When TiVN (P4/mmm) is calculated with PET-OMat-S (machine-learned potential), the bulk elastic modulus is 212 GPa. We ran DFT-HSE06 on Mg₂Zr₂Au₂AgZn (P4̄m2, No. 115) and found that its computed band gap is 0.0 eV. We ran vdW-DF3-opt2 on RhNiHg2 (P4/mmm) and found that its DOS within ~0.2 eV of EF is 0.325 states/eV per atom and its Fermi-surface average of vF is 5.586 10⁵ m/s. When ZrSn₂C₃ (Imm2, No. 44) is calculated with DFT-PBEsol, the bulk elastic modulus is 136 GPa.